First-principles data

N_3≡Mg configuration, Mg substituting for the dangling-bond Ga, near the interface of Si₃N₄ on the polar Al₀.₂₅Ga₀.₇₅N faces, in the Al₀.₂₅Ga₀.₇₅N layer, 0.6 Å from its metal-polar (0001) boundary with Si₃N₄ (interface 1)
functional: HSE
remark: one site in one model; shallow levels aren't counted; the defect moves or rebonds away from this site
stable charge state q at E_F = E_V (Al₀.₂₅Ga₀.₇₅N): 0.00 e
equilibrium charge state with E_F at the conduction band edge of Al₀.₂₅Ga₀.₇₅N: -2 e